{"formula": "clean (0001) surface of ruthenium", "case": "surface Ru atom (bonded to 9 Ru, and to 2 C of the adsorbate; 0.1 Å above the adsorbate-free surface's top heavy atom; one of 2 alike) beside intact adsorbed HfCp2Me2, coverage 0.99 per nm²", "xc": "RPBE ΔSCF on r2SCAN+rVV10 geometries", "remark": "its lab check passed, but had no case like this; at best metastable, as a reacted form is lower", "Ru 3d5/2 core-level binding energy relative to E_F (calibrated against one experimental peak) [eV]": 279.67, "Ru 3d5/2 relative binding energy (substrate line set to zero) [eV]": -0.32}